Calculated properties

(110)-oriented TiMnRuAl surface [F-43m], d_slab = 6.3 Å by DFT-PBEsol => vacuum work function 4.61 eV
(110)-oriented PuRu surface [Pm-3m], d_slab = 7.0 Å by DFT (LDA) (remark: doubtful) => vacuum work function 3.44 eV
(110)-oriented CdSn4Se5 surface [I4/mmm], d_slab = 11.8 Å by DFT-PBEsol (remark: doubtful) => vacuum work function 3.97 eV
(110)-oriented Ni3In4 surface [C2/m], d_slab = 7.8 Å by r2SCAN+rVV10 => vacuum work function 4.29 eV
CoPdNi [C2/m], (100) surface, 10.6 Å film by r2SCAN+rVV10 => vacuum work function 4.66 eV
TaMoTe4 [Pmn2_1], nanosheet, 1 monolayer by rVV10 => vacuum work function 4.96 eV
TiBi [P4/nmm], nanosheet, 3-layer by r2SCAN+D3(BJ) => vacuum work function 4.36 eV
(010)-oriented Pd4CuSn surface [C2/m], d_slab = 12.9 Å by DFT-PBEsol => vacuum work function 4.65 eV
(11-20)-oriented In2CuAu3Sn3 surface [P3m1], d_slab = 6.9 Å by r2SCAN+SOC => vacuum work function 4.40 eV
(001)-oriented SrZnGa2 surface [Cmcm], d_slab = 10.1 Å by rev-vdW-DF2 => vacuum work function 4.14 eV
GdCrO4, (110) film, about 10 Å thick, with S for the outermost O by DFT-r2SCAN => vacuum work function 5.57 eV
Nb5SiAs2 [I4/mcm], (101) surface, 11.4 Å film by DFT-r2SCAN => vacuum work function 3.95 eV